First-principles data

Compound  Space group  Theory  Result
orthorhombic BiSeBr (bismuth selenide bromide)  #62  r²SCAN+rVV10  magnetic moment 0.00 μ_B/atom
double perovskite Ba2O6SbSc  -  r²SCAN+rVV10  incompressibility 159 GPa